At the r2SCAN level, the (100) face of Sr3SbBr3 [Pm-3m] shows a surface energy per unit area of 0.29 J/m².
According to HSE06, Mg4Zn2As3N9 [Cmc2_1] has a formation energy of -0.37 eV per atom.